When Tm(SeO3)F in P21/c (600 K) is calculated with r2SCAN, the frequency below which heat is carried in 100 nm grains (50%) is 54 cm-1 and the frequency below which heat is carried in 100 nm grains (90%) is 338 cm-1.
We ran r2SCAN on Ca3IrO6 in R-3 (300 K) and found that its frequency below which heat is carried in 100 nm grains (50%) is 71 cm-1 and its frequency below which heat is carried in 100 nm grains (90%) is 192 cm-1.
When NaBa2AgO4 in P4/mmm (300 K) is calculated with r2SCAN, the frequency below which heat is carried in 100 nm grains (50%) is 78 cm-1 and the frequency below which heat is carried in 100 nm grains (90%) is 278 cm-1.
When Sc2GeO5 in C2/c (at 300 K) is calculated with r2SCAN, the frequency below which heat is carried in 100 nm grains (50%) is 88 cm-1 and the frequency below which heat is carried in 100 nm grains (90%) is 225 cm-1.
When DySBr in Pmmn (300 K) is calculated with r²SCAN+rVV10, the frequency below which heat is carried in 100 nm grains (50%) is 58 cm-1 and the frequency below which heat is carried in 100 nm grains (90%) is 225 cm-1.
When PdGeF6 in P-31c (600 K) is calculated with r2SCAN, the frequency below which heat is carried in 100 nm grains (50%) is 53 cm-1 and the frequency below which heat is carried in 100 nm grains (90%) is 149 cm-1.
We ran r²SCAN+rVV10 on Cd3Te2Se in Cc (300 K) and found that its frequency below which heat is carried in 100 nm grains (50%) is 28 cm-1 and its frequency below which heat is carried in 100 nm grains (90%) is 83 cm-1.
When BaZn(SeO3)2 in P21/c (300 K) is calculated with r2SCAN, the frequency below which heat is carried in 100 nm grains (50%) is 37 cm-1 and the frequency below which heat is carried in 100 nm grains (90%) is 183 cm-1.